Simulation summary

According to transition-state theory on PBEsol with r²SCAN+rVV10's prefactor, a single Zn adatom at a close-packed step of Au(100) (remark: the same calculation in r2SCAN+rVV10 missed its lab check on barriers) has a rate per path of hopping on the terrace (25 °C) of 5.1 s⁻¹, a rate per path of hopping on the terrace (100 °C) of 1300 s⁻¹, a rate per path of hopping on the terrace (250 °C) of 760000 s⁻¹ and a rate per path of hopping on the terrace (400 °C) of 2.6e+07 s⁻¹.